free-standing (110) slab of tetragonal (P42/nmc) Hf₀.₅Zr₀.₅O₂ with 6 cation layers, alternating Hf/Zr planes, NH replacing O at a coverage of 2 per 26 Å² per side, indexed to a 3.6 × 3.6 × 5.2 Å cell by LDA on r2SCAN+rVV10 geometries (remark: not checked against measurements; it may have no barrier to the lower form; only metastable) → surface energy (mean of both faces, relative to the crystal and free NH3 and H2O at 0 K) 3.10 J/m2, energy relative to the bulk monoclinic (P21/c) phase and free NH3 and H2O at 0 K 929.7 meV per cation, energy change from the bare film (per O replaced by NH, taking up NH3 and giving off H2O, negative if favorable) 0.744 eV
unsupported 8-cation-layer (011) slab cleaved from ferroelectric o-ZrO₂ (Pca21), polar axis: c, biaxial strain: +1.5%, adsorbates per 39 Å² cell: 1 OH⁻ (positive face) + 1 H⁺ (negative face) by LDA on r2SCAN+rVV10 geometries (remark: not checked against measurements) → surface energy (mean of both faces, relative to the equally strained crystal and free H2O at 0 K) 1.22 J/m2, energy relative to the bulk monoclinic (P21/c) phase without strain and free H2O at 0 K 449.5 meV per cation, energy of the equally strained crystal that it was cut from relative to the bulk monoclinic (P21/c) phase without strain 78.7 meV per cation
unsupported 8-cation-layer (110) slab cleaved from ferroelectric o-HfO₂ (Pca21), top and bottom surfaces each with 3 NH replacing oxygen per 36 Å² cell, polar direction c by r2SCAN on r2SCAN+rVV10 geometries (remark: not checked against measurements) → surface energy (mean of both faces, relative to the crystal and free NH3 and H2O at 0 K) 3.26 J/m2, energy relative to the bulk monoclinic (P21/c) phase and free NH3 and H2O at 0 K 989.4 meV per cation, energy of the crystal that it was cut from relative to the bulk monoclinic (P21/c) phase 61.7 meV per cation, energy change from the bare film (per O replaced by NH, taking up NH3 and giving off H2O, negative if favorable) 1.090 eV
unsupported (100) thin film of β-phase (C2/m) Ga₂O₃ with a thickness of 6 cation layers, indexed on a 12.2 × 3.0 × 5.8 Å cell, 2×1 cell, with 2 × (O replaced by NH) on each face per 35 Å² cell by r2SCAN on r2SCAN+rVV10 geometries (remark: not checked against measurements) → surface energy (mean of both faces, relative to the crystal and free NH3 and H2O at 0 K) 1.06 J/m2, energy relative to the bulk β (C2/m) phase and free NH3 and H2O at 0 K 195.8 meV per cation, energy change from the bare film (per O replaced by NH, taking up NH3 and giving off H2O, negative if favorable) 0.431 eV
5-cation-layer α-Al₂O₃(11-20) slab (corundum, R-3c) in vacuum, indices in the a, b, c = 4.8, 4.8, 13.0 Å setting, adsorbate-free by r2SCAN on r2SCAN+rVV10 geometries (remark: not checked against measurements) → surface energy (mean of both faces) 2.29 J/m2, energy relative to the bulk α (corundum, R-3c) phase 508.1 meV per cation, magnitude of the difference between its faces' vacuum levels 0.00 eV
free-standing rock-salt (Fm-3m) MgO(110) slab with 10 cation layers, 2×2 cell, with 1 × (3 O replaced by 2 N) on each face per 50 Å² cell by r2SCAN+rVV10 (remark: not checked against measurements) → surface energy (mean of both faces, relative to the crystal and free NH3 and H2O at 0 K) 5.32 J/m2, energy relative to the bulk rock salt (Fm-3m) phase and free NH3 and H2O at 0 K 822.6 meV per cation, energy change from the bare film (per 3 O replaced by 2 N, taking up NH3 and giving off H2O, negative if favorable) 8.084 eV, magnitude of the difference between its faces' vacuum levels 0.01 eV, change in ionisation energy from the bare film (from the bulk band edge, mean of both faces) -0.13 eV
rhodium silicide (Rh₂Si) (Pnma), (011) surface, outer planes as cut: Si2/Si2/Rh2/Rh2 at depths of 0.0/1.0/1.1/2.1 Å, axes: 5.5 × 3.9 × 7.4 Å by optB88-vdW//rev-vdW-DF2 (remark: not checked against measurements) → surface energy (at mid-range chemical potentials) 2.17 J/m2
copper(301) surface (Fm-3m), vicinal to (100), no surface reconstruction by GGA-PBEsol (remark: not checked against measurements) → surface energy 1.95 J/m2; vs experiment: Cu (fcc, Fm-3m): mean surface energy = 1.75 J/m²
nickel monoaluminide(111) surface (Pm-3m), outer planes as cut: Al/Ni/Al/Ni at depths of 0.0/0.8/1.7/2.5 Å by r2SCAN+rVV10//rev-vdW-DF2 (remark: not checked against measurements) → surface energy (at mid-range chemical potentials) 2.29 J/m2